Simulation summary

| Crystal | Space group | Theory | Result | measured |
|---|---|---|---|---|
| C4OS5 | P21 | r²SCAN+D4 | magnetic moment 0.0 μB/atom | - |
| YZr3C3N | P4/mmm | r2SCAN | rigidity modulus 160.9 GPa; tensile modulus 384 GPa | - |
| ordered Na0.5Li0.5BO2 | I-4 | r²SCAN+rVV10 | rigidity modulus 98 GPa; tensile modulus 246 GPa | - |
| FeCl2 | R-3 | PBE | maximum local magnetic moment 3.37 μ_B; magnetization 0.22 T; FM stabilisation energy against the most favourable competing order -60 meV per magnetic atom | FeCl2 (hexagonal, R-3m): ordered moment 4.4 μB (for Fe, neutron diffraction); FeCl2 (phase not stated): saturation magnetisation 0.758 T (single crystal, along c, 1.3 K, field-induced saturation of a metamagnet) |